{"compound": "Mg2Ir", "space_group": "I4/mcm", "method": "DFT (r2SCAN)", "ε2^inter(0.5 eV)": 20, "ε2^inter(0.75 eV)": 14, "ε2^inter(1 eV)": 11, "ε2^inter(1.25 eV)": 9.5, "ε2^inter(1.5 eV)": 12, "ε2^inter(2 eV)": 11}
{"compound": "Ir5Pt4", "space_group": "I4/mmm", "method": "DFT (r2SCAN)", "nearest-neighbour Ir–Ir distance [Å]": 2.69, "nearest-neighbour Ir–Pt distance [Å]": 2.70}
{"compound": "KNaS2Sn", "space_group": "C2/m", "method": "r²SCAN+rVV10", "average volume of potassium atoms by Bader partitioning [Å³]": 23.6, "average volume of sodium atoms by Bader partitioning [Å³]": 9.5, "average volume of tin atoms by Bader partitioning [Å³]": 35.6, "average volume of sulfur atoms by Bader partitioning [Å³]": 34.9}
{"compound": "B2K3LuO6", "space_group": "Pnnm", "method": "r²SCAN shifted to the HSE06 gap", "refractive index na at 589 nm": 1.63, "refractive index for 589 nm light polarised parallel to the b-axis": 1.66, "refractive index at 589 nm for light polarized along c": 1.67}
{"compound": "Ce3Sb5Ti", "space_group": "P63/mcm", "system": "121Sb Mössbauer parameters", "method": "r²SCAN+rVV10", "⟨δ⟩ relative to InSb [mm/s]": 0.35}
{"compound": "ZnSe", "space_group": "R3m", "method": "r²SCAN with spin–orbit coupling", "SOC-induced valence-band spin splitting [meV]": 0.00, "spin-orbit-induced spin splitting in the conduction band [meV]": 0.00}
{"compound": "La3PdPt3", "space_group": "Imm2", "method": "DFT (r2SCAN)", "La 5d electron count per atom (filled states)": 2.0, "lanthanum 5d band centre (filled states only, Fermi level at zero) [eV]": -2.78, "La 4f electron count per atom (filled states)": 0.2, "lanthanum 4f band centre (filled states only, Fermi level at zero) [eV]": -2.43, "Pd 4d electron count per atom (filled states)": 9.3, "palladium 4d band centre (filled states only, Fermi level at zero) [eV]": -2.97}
{"compound": "BaMgSn", "space_group": "P63/mmc", "method": "DFT (r2SCAN)", "electronic density of states N(EF) with SO coupling [per eV per atom]": 0.018}
{"compound": "In3Mg3Ni2Rh", "space_group": "P-62m", "method": "DFT (r2SCAN)", "Ni 3d electron count per atom (filled states)": 9.0, "nickel 3d band centre (filled states only, Fermi level at zero) [eV]": -1.47, "Rh 4d electron count per atom (filled states)": 8.8, "rhodium 4d band centre (filled states only, Fermi level at zero) [eV]": -2.22, "In 5s electron count per atom (filled states)": 1.3, "indium 5s band centre (filled states only, Fermi level at zero) [eV]": -5.95}
{"compound": "Hf2PdZr2", "space_group": "C2/m", "method": "DFT (r2SCAN)", "Hf 5d contribution to N(EF) in states per eV per Hf atom": 0.85, "Zr 4d contribution to N(EF) in states per eV per Zr atom": 0.96, "Pd 4d contribution to N(EF) in states per eV per Pd atom": 0.22}
{"compound": "AsGeNaO5", "space_group": "C2/c", "method": "r²SCAN shifted to the HSE06 gap", "index of refraction at 3° to the a-axis for a wavelength of 589 nm": 1.83, "refractive index for 589 nm light polarised parallel to the b-axis": 1.85, "principal refractive index at 589 nm (axis nearly normal to the ab plane)": 1.87}
{"compound": "GeScSi", "space_group": "Cmcm", "method": "DFT (r2SCAN)", "mean atomic volume [A^3/atom]": 17.7}
{"compound": "K5BaZrAs4", "space_group": "Cc", "method": "r²SCAN+rVV10", "average partial charge on potassium by Bader partitioning [e]": 0.75, "average partial charge on barium by Bader partitioning [e]": 1.31, "average partial charge on zirconium by Bader partitioning [e]": 1.62, "average partial charge on arsenic by Bader partitioning [e]": -1.67}
{"compound": "B12H12Ra", "space_group": "P31c", "method": "r²SCAN shifted to the HSE06 gap", "photon energy hν at the 1 per micron onset of direct absorption [eV]": 7.28, "calculated offset of the absorption onset above the band gap [eV]": 0.51, "photon energy hν at the 10 per micron onset of direct absorption [eV]": 7.42, "direct optical absorption coefficient α at λ = 589 nm [per μm]": 0.00, "theoretical maximum power conversion efficiency of a 0.5 μm thick solar cell from direct absorption [%]": 0.0}
{"compound": "AlC3Cr2Ti2", "space_group": "P63/mmc", "method": "DFT (r2SCAN)", "elastic tensor component C11 [GPa]": 398, "elastic tensor component C12 [GPa]": 86.6, "elastic tensor component C13 [GPa]": 82.2, "elastic tensor component C33 [GPa]": 352, "elastic tensor component C44 [GPa]": 129}
{"compound": "Se5Tl2U2", "space_group": "Cmce", "method": "r²SCAN+rVV10 shifted to the HSE06 gap", "refractive index na at 589 nm": 3.27, "refractive index for 589 nm light polarised parallel to the b-axis": 3.56, "refractive index at 589 nm for light polarized along c": 3.47}
{"compound": "La3YO6", "space_group": "R-3", "method": "DFT (r2SCAN)", "average partial charge on lanthanum by Bader partitioning [e]": 2.10, "average partial charge on yttrium by Bader partitioning [e]": 2.20, "average partial charge on oxygen by Bader partitioning [e]": -1.42}
{"compound": "Ba3Ge2", "space_group": "P4/mbm", "method": "DFT (r2SCAN)", "Ba 5d contribution to N(EF) in states per eV per Ba atom": 0.57, "Ge 4s contribution to N(EF) in states per eV per Ge atom": 0.014, "Ge 4p contribution to N(EF) in states per eV per Ge atom": 0.81}
{"compound": "BrClErH", "space_group": "P-3m1", "method": "r²SCAN+rVV10", "CBM effective mass [m_e]": 1.40}
{"compound": "IrNaO4Pt", "space_group": "Imma", "method": "DFT (r2SCAN)", "CBM effective mass [m_e]": 0.80}
{"compound": "CrFeP", "space_group": "P-62m", "method": "hybrid DFT (HSE06)", "calculated band gap [eV]": 0.00}
{"compound": "F6K2Pb", "space_group": "P-3m1", "method": "DFT (r2SCAN)", "band gap pressure coefficient [meV/GPa]": -0.1, "calculated band-gap deformation potential dE_g/d ln V [eV]": 0.00, "calculated slope of the minimum direct gap vs. ln(V/V0) [eV]": -0.16, "bulk modulus (K) [GPa]": 29.9}
{"compound": "rhombohedral Cl3CsGe", "method": "hybrid DFT (HSE06)", "calculated smallest direct gap [eV]": 2.43, "calculated E_gap with SO coupling [eV]": 2.34}
{"compound": "CeMgZn2", "space_group": "Fm-3m", "method": "DFT (r2SCAN)", "optical reflectivity R at 450 nm [%]": 44, "optical reflectivity R at 550 nm [%]": 55, "optical reflectivity R at 633 nm [%]": 63, "optical reflectivity R at 650 nm [%]": 64}